We ran DFT (PBE) on BaMnAu2 in P4/mmm (+1% biaxial strain in the (110) plane, other dimensions held) and found that its magnetic moment is 1.06 μB/atom.